With PBEsol on HSE06 geometries, we obtain for a hydrogen interstitial defect in cubic Y<sub>2</sub>O<sub>3</sub> (charge 0, spin 1/2, about C3 symmetry, nucleus: Y with 6 O at 2.25 to 2.33 Å, 4.2 Å from the atom with the most spin, mean of 3 alike) (remark: this charge is never the stable one; the isotropic part lacks core polarization) an isotropic ⁸⁹Y hyperfine coupling a of -0.44 MHz and an axial ⁸⁹Y hyperfine coupling b (A∥ = a + 2b) of -0.16 MHz. Calculations on carbon replacing oxygen complexed with gallium replacing silicon in alpha-quartz SiO<sub>2</sub> in P3<sub>2</sub>21 (charge -1, spin 1, about C1 symmetry, nucleus: O with 2 Si at 1.60 to 1.63 Å, 2.79 Å from the atom with the most spin) with r²SCAN on HSE06 geometries (remark: in a test radical the isotropic part was over 25% off the all-electron value) yield an isotropic ¹⁷O hyperfine coupling a of -7.38 MHz and an axial ¹⁷O hyperfine coupling b (A∥ = a + 2b) of -2.05 MHz. Calculations on the isolated neutral Sn–Xe diatomic system (lowest electronic state found, head-on collision, by centre-of-mass energy) with scalar-relativistic MP2 (remark: not checked against measurements) yield a distance of closest approach (at 1 eV) of 2.547 Å, a distance of closest approach (at 3 eV) of 2.279 Å, a distance of closest approach (at 10 eV) of 1.947 Å, a distance of closest approach (at 30 eV) of 1.630 Å, a distance of closest approach (at 100 eV) of 1.287 Å and a distance of closest approach (at 300 eV) of 1.014 Å. With r²SCAN + T-matrix and Boltzmann transport, we obtain for arsenic replacing gallium in wurtzite GaN in P6<sub>3</sub>mc (neutral, averaged over directions) (remark: this method missed its lab check) a threshold defect concentration (lowering the lattice thermal conductivity at 300 K by 10%) of 6e+18 cm⁻³ and a threshold defect concentration (lowering the lattice thermal conductivity at 300 K by 50%) of 8.9e+19 cm⁻³. Calculations on the loss of one H atom from adsorbed CH<sub>2</sub>CHCHC to the Al/Rh-terminated RhAl(110) surface, leaving CHCHCHC* and H* with harmonic transition-state theory on optB88-vdW//rev-vdW-DF2 (remark: the same calculation in rev-vdW-DF2 missed its lab check on barriers) yield a log10 of the forward rate constant in s⁻¹ (200 °C) of 7.2, a log10 of the forward rate constant in s⁻¹ (300 °C) of 8.3, a log10 of the forward rate constant in s⁻¹ (400 °C) of 9.1 and a log10 of the backward rate constant in s⁻¹ (300 °C, per site at unit coverages) of 7.3. Calculations on the etch step (*Si)2(*SiH)SiH + H(g) → (*Si)(*SiH)SiH2 + *Si (H• breaking the Si-Si back bond; doped with As; As in place of a subsurface Si, two bonds from the site) on H-terminated Si(100)-(2×1) (one H per dimer atom) (1.18 nm² cell) with r²SCAN+rVV10 (remark: for very heavy doping, and the dopant's effect is uncertain by about 0.1 eV) yield a length of the new Si-H bond in the product of 1.53 Å. Calculations on W_i in amorphous Ti<sub>35</sub>Al<sub>15</sub>N<sub>50</sub> (relaxed from the largest voids, mean over sites) with RPBE on r²SCAN geometries (remark: the same calculation in r2SCAN missed its lab check; a learned potential made the glass; other atoms move most in some hops; single hops understate the barrier to diffusion) yield a barrier of the easiest single hop of 1.93 eV and a solution energy at the easiest hop's saddle (against bulk W) of 3.88 eV. Calculations on interstitial O in β-MoSi2 in P6222 with r²SCAN with HSE06 band edges (remark: a further charge may be stable; a lower state may be missing; a charge may not be stable; this method missed its lab check) yield a highest stable charge of 0.00 e and a lowest stable charge of -2 e.